Calculated properties

Crystal	Symmetry	Case	Method	Result
MnO₃Te	Pnma	-	r²SCAN+U	calculated least direct gap 3.29 eV; calculated band gap with spin-orbit coupling 3.10 eV
wurtzite-derived N₂TiZn	-	neutral Zn vacancy, Zn-rich conditions	DFT (r2SCAN)	formation energy 5.27 eV
Ba₂MgO₃	C2/c	-	a fit to the RPA's screening (on r²SCAN's bands)	inverse range of the screening 1.34 Å⁻¹
Al₂PSb	I4̄2d	Pd interstitial	the study of a defect in HSE06 (with r²SCAN's lattice and size correction)	defect's donor level by HSE06, below the conduction-band bottom 1.66 eV; defect's deepest level by HSE06, from the nearer band edge 0.17 eV